{"compound": "CrZrHf2N4", "space_group": "Pmm2", "method": "MACE-MPA-0 (machine-learned potential)", "formation energy from the elements [eV/atom]": -1.44}
{"compound": "Sn2CGe", "space_group": "P-4m2", "method": "rev-vdW-DF2", "formation energy from the elements [eV/atom]": 0.68}
{"compound": "Zr2BiLiO6", "space_group": "P4/mmm", "method": "GGA-PBEsol", "remark": "doubtful: it includes the strain energy of another functional's geometry", "formation energy from the elements [eV/atom]": -2.59}
{"compound": "ordered Ru3Ge0.5Si0.5", "space_group": "R-3m", "method": "WC", "remark": "doubtful: it includes the strain energy of another functional's geometry", "formation energy from the elements [eV/atom]": 0.08}
{"compound": "MoGe2", "space_group": "Pnma", "method": "PW91", "remark": "doubtful: it includes the strain energy of another functional's geometry", "formation energy from the elements [eV/atom]": -0.15}
{"compound": "ordered Ge0.25Sn0.75O2", "space_group": "P3", "method": "GGA-PBE", "remark": "doubtful: it includes the strain energy of another functional's geometry", "formation energy from the elements [eV/atom]": -1.33}
{"compound": "Hf8C3N3", "space_group": "C2/m", "system": "C2/m ordered phase, 67% dissimilar pairs", "method": "r²SCAN", "formation energy from the elements [eV/atom]": -1.36}
{"compound": "CsCl-type silver bromide", "observed": "AgBr (cubic, Fm-3m): formation enthalpy = -99.5 kJ/mol, or -0.516 eV/atom (293 K)", "method": "r²SCAN", "formation energy from the elements [eV/atom]": -0.37}
{"compound": "LaNi2SnSi", "space_group": "I4mm", "method": "GGA-PBE", "formation energy from the elements [eV/atom]": -0.63}
{"compound": "Ni3Co3Fe2", "space_group": "P-4m2", "method": "SCAN", "remark": "doubtful: it includes the strain energy of another functional's geometry", "formation energy from the elements [eV/atom]": -0.11}
{"compound": "ordered Cd0.5Hg0.5S", "space_group": "R3m", "method": "GGA-PBEsol", "formation energy from the elements [eV/atom]": -0.40}
{"compound": "Ta4RuCo", "space_group": "P4/mmm", "method": "GGA-PBEsol", "formation energy from the elements [eV/atom]": 0.28}
{"compound": "ordered Ba0.5Sr0.5ZrO3", "space_group": "P4/mmm", "method": "vdW-DF-cx", "remark": "doubtful: it includes the strain energy of another functional's geometry", "formation energy from the elements [eV/atom]": -3.60}
{"compound": "ZnMoCs2F6", "space_group": "Fm-3m", "method": "GGA-PBE", "formation energy from the elements [eV/atom]": -2.29}
{"compound": "ordered Al0.5In0.5GaO3", "space_group": "P-3m1", "method": "GGA-PBE", "formation energy from the elements [eV/atom]": -1.91}
{"compound": "YScBi2O6", "space_group": "R3", "method": "GGA-PBEsol", "formation energy from the elements [eV/atom]": -2.41}
{"compound": "VYO3", "space_group": "P63/mmc", "method": "GGA-PBEsol", "formation energy from the elements [eV/atom]": -2.95}
{"compound": "beta-zinc pyrophosphate", "observed": "Zn2P2O7 (C2/c): formation enthalpy = -600 kcal/mol (single crystal, 298.15 K)", "method": "GGA-PBE", "formation energy from the elements [eV/atom]": -1.97}
{"compound": "W4S5Se3", "space_group": "Pm", "system": "Pm order with 35% unlike pairs", "method": "PBE+D3(BJ)", "formation energy from the elements [eV/atom]": -0.79}
{"compound": "ordered Ta0.5Nb0.5PO5", "space_group": "Pm", "method": "GGA-PBE", "formation energy from the elements [eV/atom]": -2.18}
{"compound": "Ca3Cr2O7", "space_group": "Cmc21", "method": "PBE+U", "formation energy from the elements [eV/atom]": -2.75}
{"compound": "BiNa2SbO6", "space_group": "R3", "method": "r²SCAN", "remark": "doubtful: it includes the strain energy of another functional's geometry", "formation energy from the elements [eV/atom]": -1.49}
{"compound": "ordered Hg0.5Zn0.5Se0.5Te0.5", "space_group": "P3m1", "method": "MACE-MPA-0 (machine-learned potential)", "formation energy from the elements [eV/atom]": -0.34}
{"compound": "Fe4BaB", "space_group": "Pnma", "method": "GGA-PBE", "formation energy from the elements [eV/atom]": 0.23}
{"compound": "SnPtS2Se2", "space_group": "Imm2", "method": "GGA-PBE", "formation energy from the elements [eV/atom]": -0.38}
{"compound": "NiPdSi2", "space_group": "Pmn21", "method": "rSCAN", "remark": "doubtful: it includes the strain energy of another functional's geometry", "formation energy from the elements [eV/atom]": -0.43}
{"compound": "cubic perovskite strontium ferrate(IV)", "method": "GGA-PBE", "remark": "doubtful: it includes the strain energy of another functional's geometry", "formation energy from the elements [eV/atom]": -2.00}
{"compound": "V2ZrHf2O10", "space_group": "R3m", "method": "GGA-PBEsol", "formation energy from the elements [eV/atom]": -2.99}
{"compound": "ordered VGe0.5Si1.5", "space_group": "C2", "method": "MS2", "remark": "doubtful: it includes the strain energy of another functional's geometry", "formation energy from the elements [eV/atom]": -0.28}
{"compound": "Ge2InTaO6", "space_group": "P4/mmm", "method": "GGA-PBE", "formation energy from the elements [eV/atom]": -1.41}
{"compound": "Al6ScC2Te2", "space_group": "Pm", "method": "GGA-PBEsol", "formation energy from the elements [eV/atom]": -0.01}
{"compound": "VNb5Ta2N8", "space_group": "P3m1", "method": "r²SCAN", "formation energy from the elements [eV/atom]": -0.91}